DFT results

* abstraction reaction In(CH3)3 + Br → In(CH2)(CH3)2 + HBr in the gas phase: ωB97X-D3(BJ) net atomic charge of In in the first product by Hirshfeld partitioning 0.58 e, Br-H bond length in the second product (bond formed by the reaction) 1.42 Å, Br–H Mayer bond order in the second product (new bond) 0.99, Hirshfeld atomic charge of Br in the second reaction product -0.10 e